Calculated properties

crystal; symmetry; system; theory; remark; result
homogeneous gas-phase protolytic reaction between Si(NH2)(OCH3)3 and NH3 producing Si(NH2)2(OCH3)2 and CH3OH; -; -; ωB97X-D3(BJ); -; "molar reaction entropy Δ_rS at T = 298 K and p = 1 bar 12.6 J/(mol K); ΣZPE(products) − ΣZPE(reactants) 0.8 kJ/mol"
anatase (titania); -; missing Ti atom, M_tot = 1 μ_B at q = -1, M_tot = 0 μ_B at q = -2, metastable state at q = -1; HISS; "one charge is never the lowest (negative U); such barriers missed their lab check, and real ones can be far lower"; "classical activation energy for electron capture at charge -1, from the CC diagram 0.00 eV; non-radiative electron-capture barrier by Marcus theory, starting from charge state -1 0.00 eV"
reaction Zr(N(CH3)2)3(Cp)* + H* → Zr(N(CH3)2)2(Cp)* + HN(CH3)2* on Si-terminated ZrSi2(021) (axes c < a < b); -; -; RPBE//rev-vdW-DF2; "the saddle is only one stage's, and another may be higher; DFT didn't follow the whole path"; E_TS − E_IS, with the reactants adsorbed separately as the initial state 1.59 eV
thermally activated (plasma-free) ALD of RuAl on RuAl(110) exposing both Al and Ru, half-cycles in the order RuH2(PF3)4, AlH(CH3)2; -; doses: 10 Pa for 2 s then 100 Pa for 10 s, with 5 s purges; a mean-field microkinetic model on r2SCAN+rVV10//rev-vdW-DF2 (worse than guessing on published processes); "this model missed its lab check; growth from the precursor alone may be false; the slab's lower magnetic state isn't used; no growth of RuAl, with solid C favoured; that may be false, as this functional puts deposition too far uphill"; "net number of Al atoms deposited per unit area per cycle at 100 °C 0.035 atoms/nm²; net number of Ru atoms deposited per unit area per cycle at 100 °C 0.00 atoms/nm²"
α-quartz GeO2; P3121; Sr on Ge's site; DFT-r2SCAN; this charge state isn't settled; "nearest-neighbour Sr–O distance, charge state -2 2.35 Å; Sr displacement from the ideal lattice site, charge state -2 0.32 Å"
zinc blende cadmium telluride; -; substitutional Ta impurity at the Cd site, spin-polarized, total moment 0 μB at charge state +3 and 1 μB at charge state +2; DFT-r2SCAN; such energies were too low in their lab check; "vertical emission energy for radiative capture of an electron by the defect in charge state +3 0.86 eV; E_opt (vertical), hole photoionization to the valence band from charge +3 0.31 eV"
HfO2; Pca21; interstitial H next to interstitial H, charge -2, C1 symmetry, local vibrational mode: the 2nd highest of 6; DFT-r2SCAN; -; "ν_harm 1627 1/cm; harmonic mode frequency ω (96-site supercell, Brillouin zone sampled at one point) 1616 1/cm; ω_harm (H → D at both defect H sites) 1160 1/cm"
In-Sb hydrolysis step in acidic wet etching of InSb (modeled by the In(OH)2(H2O)-SbH2 cluster) with aqueous H3O⁺; -; extra explicit H2O: 3, etchant: 1 mol/L, reaction type: hydrolysis; r2SCAN-D4/SMD//B3LYP-D4; "this method missed its lab check; includes the metal's uptake of water; the metal may hold too few waters"; "complexation free energy at 25 °C (reactant complex minus separated reactants) -46.2 kJ/mol; Gibbs free energy of the intermediate (bond intact, no new ligand other than water on the metal) relative to the separated reactants at 25 °C 28.5 kJ/mol; ΔG‡(TS2) with respect to the separated reactants for In–Sb bond scission at 25 °C 43.4 kJ/mol; Gibbs free energy of the product complex relative to the separated reactants at 25 °C 19.2 kJ/mol"
aniline adsorbed on Si(111), with one OH on each top Si atom; -; coverage 0.87 per nm², intact; r2SCAN+rVV10; an idealized termination; "shortest O-H···N hydrogen bond length, from surface H to acceptor N 1.78 Å; largest-magnitude change in C-N bond length on adsorption (signed) 0.014 Å; largest-magnitude change in N-H bond length on adsorption (signed) 0.011 Å"
LiF surface with (100) orientation; -; ligand transfer F* + HCOOH → HCOO* + HF, which hands HCOO to a top Li atom (originally bonded to 5 F), in-plane supercell area: 1.18 nm2; HSE06-D3(BJ)//r2SCAN+rVV10; "not checked against measurements; the ligand ends on another atom"; reaction energy ΔE = E(separated products) − E(separated reactants) 0.49 eV
one zirconium atom on an unsupported 1H-phase MoTe2 monolayer with one tellurium vacancy on the upper side; -; -; r2SCAN+rVV10; "not checked against measurements; from below, a trap on the path costs more to leave; leaving the opening costs more"; "E_b(top→bottom) through the sheet, referenced to the landing site 4.25 eV; bottom-to-top penetration barrier (E_b) from the as-landed adsorbed state 0.18 eV"
threefold-coordinated Si (three Si neighbours) with added O near the interface of nitrogen-incorporated SiO2 on Si(001); -; at a depth of 1.4 Å in the Si from interface 1; HISS; "one site in one model; the site was built around H, so may be tight; a lower structure may be missing; the passivant also bonds to other atoms; the defect moves or rebonds away from this site; not checked against measurements"; "oxygen binding energy (positive when bound, relative to the free atom) for a charge-conserving reaction at q = +1 6.22 eV; oxygen binding energy (positive when bound, relative to the free atom) for a charge-conserving reaction at q = 0 5.79 eV; binding energy relative to an isolated O atom with the Fermi level at the Si valence band maximum (positive = bound) 6.22 eV; O detachment energy to a free atom (electron chemical potential at Si midgap, positive if bound) 5.79 eV"